[PET-OMat-S (machine-learned potential)] CdGePAs (space group R3m, No. 160), selenium on the arsenic site (SeAs), 1 in 7: substitutional energy = -1.03 eV
[PBEsol] CuPt-ordered InGaAs2 (space group R3m), S substituting for As (next to 1 Ga and 3 In), 1 in 14 (remark: doubtful): substitutional energy = -0.59 eV
[LDA] CoNiSi4 (space group R-3m, No. 166), iridium on the nickel site (IrNi), 1 in 4 (remark: doubtful: it includes the strain energy of another functional's geometry): substitutional energy = 0.16 eV
[LDA] ZrSSe (space group C2/m), P substituting for S, 1 in 12: substitutional energy = 2.50 eV
[rVV10] C (space group Fmmm, No. 69), nitrogen substitutional (NC), 1 in 48 (remark: doubtful: the cells may differ in a second way, such as a distortion that only some of them made, so their differences needn't come from the stated change): substitutional energy = 0.87 eV
[PBEsol] NbZrN2 (space group P-6m2), S substituting for N, 1 in 18: substitutional energy = 2.71 eV
[PET-OMat-S (machine-learned potential)] ordered In0.5Ga0.5N (space group P-4m2, No. 115), cobalt on the gallium site (CoGa), under -2% of biaxial strain in the (001) plane, 1 in 8: substitutional energy = 2.83 eV
[PBE] CdMgTe2 (space group P3m1), Sb substituting for Te (next to 1 Cd and 3 Mg), 1 in 18: substitutional energy = 2.15 eV
[vdW-DF-cx] MnCr2O4 (space group I41md), S substituting for O (site 1 of 2), 1 in 16 (remark: doubtful: it includes the strain energy of another functional's geometry): substitutional energy = 2.98 eV
[PBE+D3(BJ)] WSeS (space group P-6m2), P substituting for S (site 2 of 2), 1 in 12: substitutional energy = 1.77 eV
[LDA] TlScS2 (space group P63/mmc), Sn substituting for Sc, under +1% of biaxial strain in the (0001) plane, 1 in 8 (remark: doubtful: it includes the strain energy of another functional's geometry): substitutional energy = 4.50 eV
[PBEsol] CrCo2Al (space group Fm-3m), Fe substituting for Cr, 1 in 8: substitutional energy = -0.40 eV